Calculated properties

crystal & space group & system & functional & remark & result \\
\hline
Ni/Ni(111), single adatom at an A-type step & - & - & transition-state theory on RPBE & the same calculation in r2SCAN+rVV10 missed its lab check on barriers; only a scale, as the barrier is under 3 kT & rate constant k(100 °C) per path for terrace hops 1.2e+11 s⁻¹; rate constant k(250 °C) per path for terrace hops 2.7e+11 s⁻¹; rate constant k(400 °C) per path for terrace hops 4.4e+11 s⁻¹ \\
SiCl2 on Si-precovered (17.6 nm⁻²), Si-terminated C54-TiSi2(111) & - & in-plane cell area 1.36 nm² & r2SCAN+rVV10//rev-vdW-DF2 & the same calculation in rev-vdW-DF2 missed its lab check on clean surfaces; the surface itself rearranges; the layer rearranges into a lower form than its reference; the layer has a lower arrangement that the search missed; the search may have missed a lower arrangement of the layer & chemisorption or physisorption energy (negative if bound) -3.12 eV; change in E_ads with respect to the pristine surface (positive = less strongly bound) -0.91 eV \\
LaF3(0001) & - & reaction La* + 3 F* + 2 CO(g) → La vacancy + LaF3(CO)2(g) at a top La atom (originally bonded to 9 F), surface area of 1.33 nm² per cell & ωB97M-V//r2SCAN+rVV10 & not checked against measurements & overall reaction energy per removed atom 5.88 eV \\
CF3C(O)O on Rh(111) & - & - & RPBE//rev-vdW-DF2 & the same calculation in rev-vdW-DF2 missed its lab check & formation energy with H2O(g), CH4(g), HF(g) and H2(g) as reference species 5.17 eV \\
amorphous multicomponent oxide with In, Ga and Zn cations in a mole ratio of 2:1:1 & - & Zn atom (bonded to 6 O; to 4 O without the defect; 3.81 Å from the defect) at an O vacancy holding one H (charge +1; as H on metal; the missing O was bonded to 3 In and 1 Zn; nearest metals Zn at 1.9 Å, In at 2.2 Å, In at 2.4 Å, In at 2.6 Å and In at 3.5 Å) & LAK on r2SCAN geometries & such values missed their lab check; a learned potential made the glass & ⁶⁷Zn quadrupolar coupling constant C_Q 16.9 MHz \\
monolayer H-MoTe2 on a polar monolayer of α-In2Se3-type Ga2S3 & - & 1×1 on 1×1 cells, the polar layer strained to fit, the polar layer's dipole away from H-MoTe2, which lies on its sixfold side & HSE06 on r2SCAN+rVV10 geometries & not checked against measurements & theoretical electronic band gap 0.60 eV \\
clean (-111) facet of m-ZrO2 & - & etch step *Zr + *OH + HF(g) → *Zr-F + H2O(g) (HF turning OH into H2O; once the site has reacted with 1 HF), surface area of 1.33 nm² per cell & r2SCAN+rVV10 & - & new Zr–F bond length in the product 2.15 angstrom \\
a-Si2N2O with mixed termination (1.7 NH2 + 3.4 OH + 3.4 NH per nm²) & - & reaction OH* + aniline → NHPh* + H2O, supercell area 1.18 nm², p_gas = 10 Pa & transition-state theory on optB88-vdW//r2SCAN+rVV10 & r2SCAN+rVV10 missed its lab check on sticking probabilities; its edge-sharing tetrahedra may be unusually reactive; one patch of a glass that a learned potential made; the slab has a lower form; with estimated vibrations & log10 of the first-order rate constant for reaction of the adsorbed species, in s⁻¹, at 250 °C -3.5 \\
Si(100)-(2×1), with one H on each dimer atom & - & band of the scissor of CH2 bonded to two C (mixed with the antisymmetric deformation of CH3 bonded to C; one mode per cell) at the reacting site after the step Si-H* + Si(nPr)Cl3 → Si-Si(nPr)Cl2* + HCl, 1.2 nm² cell & DFT (PBEsol) & the product may have lower forms & wave number (harmonic) 1404 cm⁻¹ \\
gas-phase abstraction Rh(cod)Cp + H → Rh(cyclo[CH2CH2CHCHCH2CHCHCH])Cp + H2 & - & cod: 1,5-cyclooctadiene & ωB97M-V//ωB97X-D3(BJ) & this method missed its lab check on transition metals' reaction enthalpies & Δ_rH(298 K) -60.0 kJ mol⁻¹; Δ_rG(100 °C, 1 bar) -70.2 kJ mol⁻¹; Δ_rG(200 °C, 1 bar) -73.2 kJ mol⁻¹; Δ_rG(300 °C, 1 bar) -76.4 kJ mol⁻¹; Δ_rG(400 °C, 1 bar) -79.6 kJ mol⁻¹ \\
HfO4Zr & Pc & Al_Zr–C_O center, polar orthorhombic phase, Hf and Zr in alternate (001) planes, charge +3, on the O site with 2 Zr at 2.04 to 2.16 Å and 1 Hf at 2.13 Å, atom: Al with 5 O at 1.80 to 2.33 Å, 1 C at 1.96 Å, 1 Hf at 2.89 Å and 1 Zr at 2.89 Å, part of the defect & HSE06 ΔSCF on r2SCAN geometries & such values missed their lab check, which had only other elements & Al 2p XPS chemical shift vs. Al on the Hf site (q = -1) -0.33 eV \\
bare Al(111) surface & - & N atom (bonded to 2 H and C, and to Al of the surface) of intact adsorbed aniline, at a coverage of 0.91/nm² & RPBE ΔSCF on r2SCAN+rVV10 geometries & not checked against measurements & core-level N 1s binding-energy shift (relative to N bonded to 2 H and C in gaseous aniline, after adding the adsorbate-free surface's work function) -0.47 eV \\
P42/nmc tetragonal ZrO2, Dy on 12.5% of cation sites, compensating O vacancies on 3.12% of O sites & - & 0 GPa, Zr28Dy4O62 quasirandom supercell, single configuration & hybrid DFT (HSE06) & the same calculation in r2SCAN+rVV10 missed its lab check; the tetragonal cell is distorted, and is tetragonal only on average & mean strain-clamped static permittivity, electronic plus ionic 34.1; smallest principal component of the clamped static dielectric tensor 30.3; intermediate principal value of the clamped static dielectric tensor 33.7; highest principal static relative permittivity at constant strain 38.2 \\
bare Ru(0001) & - & reaction HfCp(OMe)3 → C8H13HfO3* + H* (by C-H scission; HfCp(OMe)3 = (cyclopentadienyl)trimethoxohafnium) at a full inhibitor layer of butanethiol (bound by BuSH → C4H9S* + ½ H2; 5.7 per nm²), 1.57 nm² cell, gas at 10 Pa & transition-state theory on r2SCAN+rVV10 & not checked against measurements; from a constrained structure, not a true saddle; the final products' energy is unknown; the inhibitors move aside, over an unknown barrier; with estimated vibrations & lg(r_net / s⁻¹) per site, competing pathways excluded, T = 150 °C -46.7; lg(r_net / s⁻¹) per site, competing pathways excluded, T = 250 °C -38.9; lg(r_net / s⁻¹) per site, competing pathways excluded, T = 350 °C -33.6 \\
magnesium- and zirconium-codoped wurtzite AlN, with 16.7% and 16.7% of cation sites occupied, respectively & - & (0001) film, +3% epitaxial strain, one Al32Mg8Zr8N48 SQS supercell & r2SCAN+rVV10 & not checked against measurements & longitudinal sound velocity v_33^D 8.23 km s⁻¹ \\
gas-phase reaction AsCl2 → AsCl + Cl & - & - & a collision-limit estimate on ωB97M-V//PBE0-D3(BJ) & not checked against measurements & log₁₀ of the upper-bound high-pressure-limit rate coefficient in s⁻¹ at 200 °C -18.4; log₁₀ of the upper-bound high-pressure-limit rate coefficient in s⁻¹ at 300 °C -12.4; log₁₀ of the upper-bound high-pressure-limit rate coefficient in s⁻¹ at 400 °C -8.2 \\
initially bare bixbyite Y2O3(111), after adsorbing 6.2 HCl per nm² & - & removal of one surface atom as H2O(g), 1.94 nm² cell & r2SCAN+rVV10 & not checked against measurements; a rebuilt layer, which a real surface needn't reach; an upper bound & E_rem, lowest value among the sites found, any ligands sourced from the surface 0.77 eV \\
amorphous HfO2 (6.7 F nm⁻²) & - & ligand transfer F* + Al(CH3)3 → CH3* + AlF(CH3)2, which hands CH3 to a top Hf atom (originally bonded to 5 F and 1 O), surface area of 1.19 nm² per cell & HSE06-D3(BJ)//r2SCAN+rVV10 & not checked against measurements; one patch of a glass that a learned potential made; the surface is metastable, as it has a lower form & initial-state adsorption energy E_ads (negative values indicate binding) -1.19 eV; overall reaction energy, separated reactants to separated products 0.16 eV; energy of reaction from the isolated reactants to the adsorbed products, without desorption -1.52 eV; energy to desorb the gaseous product 1.68 eV \\
(100)-oriented germanium with a bare surface of tilted dimers in p(2×2) periodicity & - & etch step PF3(g) → F (on 1 Ge) + PF2 (on 1 Ge) (PF3 breaking its P-F bond), simulation cell of 1.28 nm² & transition-state theory on RPBE//r2SCAN+rVV10 & not checked against measurements; a higher saddle may lie on the way & log10 reaction rate (s⁻¹ per free site, from gas, 1 Torr, 25 °C) -8.9; log10 reaction rate (s⁻¹ per free site, from gas, 1 Torr, 250 °C) -4.4; log10 reaction rate (s⁻¹ per free site, from gas, 1 Torr, 600 °C) -1.8 \\
gas-phase reaction Al(C2H5)2(acac) → Al(CH3C(O)CHC(CH2)O)(C2H5) + C2H6 & - & acac: acetylacetonate & transition-state theory on ωB97M-V//PBE0-D3(BJ) with Lindemann falloff & this method missed its lab check on main-group rates & log10 of the pressure-dependent rate constant in s⁻¹ at 300 °C and 100 Pa of N2 -8.2 \\
amorphous InGaZnO4 of low density (5.24 g/cm³) & - & O atom (bonded to 1 In and 2 Ga; 2.78 Å from the defect) at interstitial H (charge +1; as a hydroxyl; nearest metals Ga at 2.3 Å, Zn at 2.5 Å, In at 2.6 Å, Ga at 2.8 Å and Zn at 3.4 Å) & DFT (r2SCAN) & such values missed their lab check; a learned potential made the glass; includes a lasting rearrangement of the glass & nuclear quadrupole coupling constant C_Q of ¹⁷O 5.71 MHz; quadrupole asymmetry parameter η 0.62 \\
CoSi2 & Fm-3m & CaF2-type, [110] compression, all other stresses relaxed to zero & DFT (r2SCAN) & past the first instability in r2SCAN & [001] lateral strain at a longitudinal compressive strain of 14% 9.1 %; [001] lateral strain at a longitudinal compressive strain of 16% 9.8 %; [001] lateral strain at a longitudinal compressive strain of 18% 10.4 %; [001] lateral strain at a longitudinal compressive strain of 20% 11.1 %; [001] lateral strain at a longitudinal compressive strain of 21% 11.4 %; [001] lateral strain at a longitudinal compressive strain of 22% 11.6 % \\
wurtzite Al0.67Sc0.33N with substitutional Be on 12.5% of cations, charge-compensated by N vacancies on 4.17% of the N sublattice & - & no applied stress, one SQS realization with cell contents Al26Sc16Be6N46, uniformly poled (one domain) & hybrid DFT (HSE06) & not checked against measurements & elastic stiffness coefficient c11 (Voigt notation) 274 GPa; elastic stiffness coefficient c12 (Voigt notation) 139 GPa; elastic stiffness coefficient c13 (Voigt notation) 121 GPa; elastic stiffness coefficient c33 (Voigt notation) 174 GPa; elastic stiffness coefficient c44 (Voigt notation) 99 GPa \\
gas-phase reaction Sn(NEt2)2 → SnH(NEt2) + EtN=CHMe & - & - & ωB97M(2)//PBE0-D3(BJ) & not checked against measurements & one-step activation enthalpy at 298 K 122.5 kJ mol⁻¹ \\
O2 on W(110) & - & - & detailed balance with unit sticking on r2SCAN+rVV10//rev-vdW-DF2 & the same calculation in rev-vdW-DF2 missed its lab check on binding energies; some starts fell apart, so it may be short-lived & log10(k_d/s⁻¹) for desorption at 200 °C 1.3; log10(k_d/s⁻¹) for desorption at 300 °C 3.8; log10(k_d/s⁻¹) for desorption at 400 °C 5.5 \\
the reaction Al(Me-amd)Cl2* → Al(Me-amd)Cl* + Cl* on Al/Co-terminated CoAl(110) & - & Me-amd: N,N'-dimethylacetamidinate & rev-vdW-DF2 & close to its periodic image, so may depend on the cell's size & transition-state Al–Cl bond length for the bond being broken 2.90 angstrom; ν_imag of the transition state (magnitude, slab frozen) 90 cm⁻¹; net Bader charge of the adsorbate at the transition state -0.33 e; ΔZPE‡ (forward) 0.00 eV \\
non-crystalline In2O3 & - & O atom (bonded to 4 In at 2.15 to 2.23 Å), sample 4, generated by quenching, no defect introduced & r2SCAN with semicore states & such values missed their lab check; a learned potential made the glass & nuclear quadrupole coupling constant C_Q of ¹⁷O -2.76 MHz \\
gaseous PtF2 & - & name: platinum difluoride & PBE0-D3(BJ)//ωB97X-D3(BJ) & not checked against measurements & ionisation energy (vertical) 11.40 eV; AIE 11.30 eV; vertical electron affinity EA_v 2.89 eV; adiabatic electron affinity (AEA) 3.07 eV; VDE of the anion 3.32 eV \\
4H-CSi & P63mc & point defect O_C, global-minimum configuration found for each charge state & DD-r2SCAN & not checked against measurements & defect relaxation volume for q = 0 2.6 Å3; dE_f/dε for biaxial strain in the (001) plane, tension positive, q = 0 -34 meV/%; strain sensitivity of the defect formation energy under [100] uniaxial tensile stress, signed minimum over orientations (q = 0) -82 meV/%; highest slope of formation energy vs. tensile strain among defect orientations, uniaxial stress along [100], charge 0 123 meV/% \\
glassy TiO2 & - & reaction Ti-O + NH3 → Ti-NH2 + H-O of one molecule with one Ti-O bond, representative scissile bond of 1.82 Å, attacked Ti center 5-fold coordinated by O, departing O 2-fold by Ti with a bond angle of 146° & r2SCAN+rVV10 & a learned potential made the glass; other bonds change too & zero-point contribution to the precursor-state energy (referenced to the gas-phase molecule and pristine glass) 0.19 eV \\
gaseous MoCp(CO)2 & - & name: dicarbonyl(cyclopentadienyl)molybdenum & B2GP-PLYP-D3(BJ)//ωB97X-D3(BJ) & this method's mean absolute error is over its lab check's limit; a ground state's spin is unsure & AIE 7.04 eV \\
TiO2:Ga,Ta (rutile, 2 Ga_Ti + 2 Ta_Ti in 8 f.u.) & - & stress-free Cm structure, most stable atomic arrangement found, ideal rutile cell setting (a ≤ b) & DFT (PBEsol) & not checked against measurements; functionals disagree on whether it's polar; undoped rutile TiO2 comes out much too soft; includes local shifts around the defects & average a-axis polar displacement of titanium atoms 0.015 angstrom; b component of the average Ti polar displacement 0.015 angstrom; mean polar off-centring of titanium along the c axis 0.038 angstrom \\